Simulation summary

[r2SCAN] HfSiO4 in I41/amd, N on O's site next to interstitial H, charge +2, C1 symmetry, local vibrational mode: the highest of 4, mainly a stretch of N-H: harmonic vibrational frequency = 3284 1/cm, harmonic vibrational frequency of the deuterated defect (H → D) = 2395 1/cm, harmonic wavenumber after ¹⁴N → ¹⁵N isotopic substitution at the defect N atom = 3277 1/cm
[RPBE//rev-vdW-DF2] bond-breaking step that turns adsorbed AlF3 into adsorbed AlF2 plus fluorine adatom on Al/Ir-terminated IrAl(110): energy barrier for the surface reaction from the adsorbed initial state = 0.73 eV, apparent activation barrier, referenced to the gas-phase reactant = -0.81 eV
[HSE06] C in Fd-3m, Ag on C's site, neutral, 3 unpaired electrons (remark: from a small supercell, whose images affect the defect strongly): silver–carbon distance for the 4 closest carbon neighbors = 1.88 angstrom, Ag–C stretching force constant for the 4 nearest C neighbors = 24.8 eV/Å²
[LDA on r2SCAN+rVV10 geometries] a shorted capacitor of tetragonal (P4mm) BaTiO3 (001) between SrO-ended SrRuO3(001) electrodes, 9 cation planes thick, ending in TiO2, cubic perovskite SrRuO3 strained to fit the film, abrupt single-domain model, polarity named as it started (remark: the same calculation in HSE06 missed its lab check; the film is so thin that its interfaces distort its middle; the film lost most of its polarization as it relaxed): n-type SBH (polarization away from the interface) = 0.50 eV, electron injection barrier at the electrode to which the polarization points = 0.42 eV, E_F − E_V at the interface that the polarisation points away from = 1.23 eV, hole Schottky barrier height with polarization pointing toward the interface = 1.30 eV